## Hf3As2S3 (space group P-62m)
optB88-vdW results
density of states within about 0.4 eV of the Fermi level: 0.181 states/eV per atom

## NaLiNb4O10 (space group C2/m)
PBEsol results
density of states within about 0.4 eV of the Fermi level: 0.191 states/eV per atom

## Ga2AlPSb2 (space group P3m1), Ge substituting for Sb (next to 1 Al and 3 Ga), 1 in 8
PBEsol+D3 results
density of states within about 0.4 eV of the Fermi level: 0.164 states/eV per atom

## Al5 Co2 Cu2 Ni1 (space group #99), silicon replacing aluminum (site 2 of 5), 20% Si
r2SCAN results
density of states within about 0.4 eV of the Fermi level: 0.267 states/eV per atom
spin polarisation near the Fermi level: 7.59 %
net spin moment of the cell: 1.146 μB
largest spin moment on one atom: 0.780 μB

## TaWS4, sheet
revPBE results
density of states within about 0.4 eV of the Fermi level: 0.402 states/eV per atom

## Ge4 Si5 Sn1 (space group #160), antimony replacing germanium (next to 4 Si), 25% Sb
r2SCAN results
density of states within about 0.4 eV of the Fermi level: 0.335 states/eV per atom

## Hf1 Ti1 (space group #12)
r2SCAN+rVV10 results
density of states within about 0.4 eV of the Fermi level: 1.031 states/eV per atom

## cubic Laves phase HfZn$_{2}$, tungsten replacing hafnium, 1 in 8
r2SCAN results
density of states within about 0.4 eV of the Fermi level: 0.812 states/eV per atom